Q: What does optB88-vdW//rev-vdW-DF2 give for the reaction CH2NH2* → CH2* + NH2* on Al/Cu-terminated θ-CuAl2(101) (remark: not checked against measurements)?
A: The ΔrE for separately adsorbed species is -0.42 eV.

Task: estimate the r2SCAN+rVV10 result for the reaction B-O + H2 → B-H + H-O of one molecule with one B-O bond in borosilicate glass with four B to 15 Si (modelled as Si30B8O72) (at one 1.38 Å bond picked for a low product, with the attacked B bonded to 3 O, and the leaving O to 2 B at an angle of 130° to the bond) (remark: this method missed its lab check on reaction energies; the glass is a bond-switching model).
Answer: ΔE_rxn (vs. free molecule + empty glass, negative = favourable) 0.36 eV

Task: estimate the r2SCAN on r2SCAN+rVV10 geometries result for the reaction Hf-O + H2S → Hf-SH + H-O of one molecule with one Hf-O bond in non-crystalline HfO2 (at one 2.12 Å bond picked for a low transition state, with the attacked Hf bonded to 7 O, and the leaving O to 3 Hf at angles of 103° and 141° to the bond) (remark: the same calculation in r2SCAN+rVV10 missed its lab check on reaction energies; a learned potential made the glass; other bonds change too; the search is unsure in glasses with a metal; the attacked bond doesn't fully break).
Answer: ΔE_rxn (vs. free molecule + empty glass, negative = favourable) 1.09 eV

Task: estimate the optB88-vdW//rev-vdW-DF2 result for breakdown of OC(O)CFO already adsorbed on iridium (100) into CFO* and CO2* (remark: not checked against measurements).
Answer: ΔrE for separately adsorbed species -0.73 eV

Q: What does rev-vdW-DF2//r2SCAN+rVV10 give for the etch step (*N)2(*NH)SiBr + HCl(g) → (*N)2(*NH)SiCl + HBr(g) (HCl replacing Br) on NH2/NH-terminated β-Si3N4(0001) (6.0 NH2/nm², 6.0 NH/nm²) (1.50 nm² cell) (remark: not checked against measurements)?
A: The energy of the separated products relative to the separated reactants is -0.02 eV.

Task: estimate the RPBE//rev-vdW-DF2 result for the reaction CF4* → CF3* + F* on Co(0001) (remark: not checked against measurements).
Answer: ΔrE for separately adsorbed species 0.13 eV

Q: What does optB88-vdW//rev-vdW-DF2 give for the reaction Ru(tmm)(CO)2* → Ru(CO)2* + tmm* on Al/Ru-terminated RuAl(110) (tmm: trimethylenemethane) (remark: this method puts whole depositions too far uphill)?
A: The ΔrE for separately adsorbed species is -0.01 eV.

Task: estimate the HSE06-D3(BJ)//r2SCAN+rVV10 result for the reaction SiH4(g) + NH2* → NH(SiH3)* + H2(g) (exchange with a surface group; the two bonds swap partners) at a surface Al atom on AlN (10-10) surface, otherwise clean (a neighbouring N bears H, 1.23 nm² cell) (remark: not checked against measurements; other bonds change too).
Answer: overall reaction energy, from separated reactants to separated products -0.95 eV, energy of reaction from isolated reactants to adsorbed products, before any product desorbs -1.25 eV and desorption energy of the gas-phase product 0.30 eV

Task: estimate the rev-vdW-DF2//r2SCAN+rVV10 result for the reaction OH* + H2O2 → OOH* + H2O (surface group's replacement) on hexagonal wurtzite ZnO(0001) surface hydroxylated with 5.6 bridge-bonded OH per nm² (1.08 nm² cell) (remark: not checked against measurements; the polar slab has an unscreened field; the product isn't quite the equation's).
Answer: overall reaction energy, from separated reactants to separated products -0.68 eV, energy of reaction from isolated reactants to adsorbed products, before any product desorbs -1.52 eV and desorption energy of the gas-phase product 0.85 eV

Q: What does rev-vdW-DF2 give for the dissociation of adsorbed HCHO into CH2* and O* on Ru(0001) bearing 1.3 hexafluoroacetylacetonate per nm² (1.59 nm² cell, hfac: hexafluoroacetylacetonate) (remark: not checked against measurements)?
A: The ΔrE for separately adsorbed species is -1.24 eV.

Task: estimate the optB88-vdW//rev-vdW-DF2 result for the reaction SiI3N(C(CH3)(NCH3))(CH3)* → Me-amd* + SiI3* on Ni/Si-terminated NiSi(010) (axes b < a < c) (Me-amd: N,N'-dimethylacetamidinate) (remark: not checked against measurements; a lower, chelated state may have been missed; an adsorbate has partly split).
Answer: ΔrE for separately adsorbed species -1.68 eV

Q: What does optB88-vdW//rev-vdW-DF2 give for the reaction H2* → 2 H* on Ni-terminated δ-Ni2Si(100) (axes b < a < c) precovered with 2.9 PF3 per nm² (1.05 nm² cell) (remark: not checked against measurements)?
A: The ΔrE for separately adsorbed species is 0.00 eV.